crystal & space group & method & n(Ba 5p) per atom summed over filled states & centroid of the occupied Ba 5p PDOS (E$_{F}$ = 0) [eV] & n(Pd 4d) per atom summed over filled states & centroid of the occupied Pd 4d PDOS (E$_{F}$ = 0) [eV] & n(Sn 5s) per atom summed over filled states & centroid of the occupied Sn 5s PDOS (E$_{F}$ = 0) [eV] \\
\hline
Ba2Pd6SnSb & C2/m & DFT-r2SCAN & 6.0 & -13.65 & 9.5 & -2.75 & 1.4 & -8.04 \\